{"formula": "CoSn2 contact to c-BN(001)", "xc": "r2SCAN", "interface energy E_int [J m⁻²]": 4.50}
{"formula": "cubic CdS(100)/InAs(100) interface, fit 4", "xc": "r2SCAN+rVV10", "valence band lineup (CdS measured from InAs) [eV]": -0.84}
{"formula": "Mo2B contact to AlGaSb2(001)", "xc": "r2SCAN", "interface energy E_int [J m⁻²]": 1.60}
{"formula": "Bi(0001)/AgGaS2(110) stack", "xc": "r2SCAN+rVV10 with HSE06 band edges", "remark": "this method failed a lab check: a barrier's change between two metals on one substrate", "Schottky barrier Φn [eV]": 0.87, "Schottky barrier Φp [eV]": 1.40}
{"formula": "ZnSe(110) on top of Sr3SiO(100)", "xc": "r2SCAN+rVV10", "ideal work of separation (W_sep) [J m⁻²]": 1.36, "shortest interfacial contact distance [Å]": 2.21, "interface dipole (ID) [eV]": 2.31}
{"formula": "rhombohedral Ga2O3(10-11) on top of HfGeO4(001)", "xc": "r2SCAN+rVV10", "ideal work of separation (W_sep) [J m⁻²]": 1.50, "shortest interfacial contact distance [Å]": 1.85, "interface dipole (ID) [eV]": 0.73}
{"formula": "Rh(001) coating on MgO(110)", "xc": "r2SCAN+rVV10", "remark": "this method failed a lab check: a work of adhesion's change between two substrates", "separation work [J m⁻²]": 2.16, "min(W_sep, 2γ_metal) [J m⁻²]": 2.16, "wetting angle [deg]": 107}
{"formula": "NdSb(100)/rhombohedral MoS2(0001) stack", "xc": "r2SCAN+rVV10 with HSE06 band edges", "remark": "this method failed a lab check: a barrier's change between two metals on one substrate; 4f levels left out", "Schottky barrier Φn [eV]": 0.30, "Schottky barrier Φp [eV]": 1.11}
{"formula": "Zr2Ni(110)/NbBO4(110) stack", "xc": "r2SCAN+rVV10 with HSE06 band edges", "remark": "this method failed a lab check: a barrier's change between two metals on one substrate", "Schottky barrier Φn [eV]": 0.49, "Schottky barrier Φp [eV]": 3.81}
{"formula": "Ag3PS4(010) on top of CaMoO4(112)", "xc": "r2SCAN+rVV10", "ideal work of separation (W_sep) [J m⁻²]": 0.48, "shortest interfacial contact distance [Å]": 2.59, "interface dipole (ID) [eV]": 0.28}
{"formula": "Bi in place of As at the interface of AlAs on GaAs(001)", "case": "1.56×10¹⁴ per cm²", "xc": "HSE06", "dopant energy on the As sublattice deep inside GaAs, relative to the primary interface site [eV]": 0.00, "relative energy (substituting for As in atomic layer 3 of GaAs, vs. main interface site) [eV]": 0.00, "dopant energy on the As sublattice deep inside AlAs, relative to the primary interface site [eV]": 0.33}
{"formula": "Cu interstitial at the graded Si(110)/SiO2 interface", "case": "1.59×10¹⁴ cm⁻²", "xc": "HSE06", "remark": "another sort of site lies lower; a nearly equal site gives another shift; includes band bending; an idealized interface; this method failed its lab check", "upward shift of the SiO2 band edges relative to silicon caused by the dopant [eV]": -0.33}
{"formula": "monoclinic ZrO2(110) on top of Ti(10-10), which rearranged", "xc": "r2SCAN+rVV10", "remark": "an idealized interface; this method failed its lab check", "reciprocal of the relaxed-ion interface capacitance per unit area [m²/F]": -0.7, "static EOT adder with relaxed ions [Å]": -0.2}
{"formula": "AlxGa1−xAs (x = 0.0625)/AlxGa1−xAs (x = 0.6875) heterojunction, strained to GaAs (001)", "xc": "HSE06 + SOC", "conduction band lineup (Al0.6875Ga0.3125As measured from Al0.0625Ga0.9375As) [eV]": 0.221, "valence band lineup (Al0.0625Ga0.9375As measured from Al0.6875Ga0.3125As) [eV]": 0.360, "theoretical bandgap of Al0.0625Ga0.9375As [eV]": 1.373, "theoretical bandgap of Al0.6875Ga0.3125As [eV]": 1.954}
{"formula": "Cd(0001) on CaWO4(001) (scheelite structure)", "xc": "r2SCAN+rVV10", "remark": "this method failed a lab check: a work of adhesion's change between two substrates", "separation work [J m⁻²]": 0.37, "min(W_sep, 2γ_metal) [J m⁻²]": 0.37, "wetting angle [deg]": 101}
{"formula": "NiAl(001)/GaAs(001) heterojunction with In replacing Ga at the interface", "case": "1.56×10¹⁴ cm⁻²", "xc": "HSE06", "remark": "an idealized interface; the same calculation in r2SCAN failed its lab check on Si and Ge", "E_seg (relative to bulk GaAs) [eV]": -0.08}